Computed values

We ran r2SCAN+rVV10 on a 6-atom Co cluster on bare cubic TaN(100), distorted (unreacted with the surface) (remark: this method missed its lab check; the slab's magnetism may be an artefact; a soft, vacancy-free slab, unlike the real crystal; the flat form isn't level) and found that its energy of the heaped or upright form less the flat-lying form is -0.06 eV.
We ran DFT (PBEsol) on a 4-atom Pt cluster on Cu(111) (unreacted with the surface) (remark: the same calculation in r2SCAN+rVV10 missed its lab check; a larger cell may hold a lower, longer shape; the heaped form may be barely stable, or a saddle) and found that its energy of the heaped or upright form less the flat-lying form is 1.15 eV.
We ran DFT (PBEsol) on a 6-atom In cluster on Ru(0001), with a full layer of H in fcc hollows (unreacted with the surface) (remark: the same calculation in r2SCAN+rVV10 missed its lab check; a larger cell may hold a lower, longer shape) and found that its energy of the heaped or upright form less the flat-lying form is 0.26 eV.
We ran r2SCAN+rVV10 on Au_5 cluster on the clean Ti-terminated TiN(111) surface (unreacted with the surface) (remark: this method missed its lab check; the slab's magnetism may be an artefact) and found that its energy of the heaped or upright form less the flat-lying form is 1.18 eV.
We ran rev-vdW-DF2 on Au_6 on graphene (unreacted with the surface) (remark: the same calculation in r2SCAN+rVV10 missed its lab check) and found that its energy of the heaped or upright form less the flat-lying form is 0.21 eV.
When a 2-atom Ni cluster on a free monolayer of MoS2, with one top S in 16 missing (unreacted with the surface) is calculated with HSE06+D3(BJ)//r2SCAN+rVV10 (remark: the same calculation in r2SCAN+rVV10 missed its lab check; only one of the forms has an atom in the vacancy), the energy of the heaped or upright form less the flat-lying form is 2.04 eV.
We ran r2SCAN+rVV10 on Cu_6 adsorbed on Si(100)-(2×1) with every dimer terminated as OH–Si–Si–H and all OH ends on the same side of the row (unreacted with the surface) (remark: this method missed its lab check; an atom lies within the surface; rests on an intact structure that is metastable against reacting with the surface; the flat form isn't level) and found that its energy of the heaped or upright form less the flat-lying form is -0.13 eV.
When Sn_2 cluster on α-cristobalite SiO2(101) with 4.9 single silanols per nm² (unreacted with the surface) is calculated with DFT (PBEsol) (remark: the same calculation in r2SCAN+rVV10 missed its lab check), the energy of the heaped or upright form less the flat-lying form is 0.01 eV.